{"formula": "aqueous [IrCl6]³⁻", "case": "octahedral, singlet", "xc": "ωB97M-V/SMD//B3LYP-D4 with no outer waters", "intrinsic atomic orbital charge on Ir [e]": 0.89, "mean intrinsic atomic orbital charge per Cl ligand [e]": -0.65}
{"formula": "aqueous-phase [IrCl(H2O)5]2+", "case": "geometry: octahedral, multiplicity: 1", "xc": "ωB97M-V/SMD//B3LYP-D4 with no outer waters", "remark": "a structure keeps a stray imaginary mode", "intrinsic atomic orbital charge on Ir [e]": 1.29, "intrinsic atomic orbital charge on the Cl ligand [e]": -0.53, "mean intrinsic atomic orbital charge per water ligand [e]": 0.25, "intrinsic atomic orbital charge on the most positive H [e]": 0.456}
{"formula": "aqueous-phase [Ir(OH)2(H2O)4]2+", "case": "six-coordinate octahedral, total spin 1/2", "xc": "ωB97M-V/SMD//B3LYP-D4 with no outer waters", "intrinsic atomic orbital charge on Ir [e]": 1.70, "mean intrinsic atomic orbital charge per water ligand [e]": 0.25, "mean intrinsic atomic orbital charge per hydroxide ligand [e]": -0.36, "intrinsic atomic orbital charge on the most positive H [e]": 0.461, "spin population on Ir": 0.68}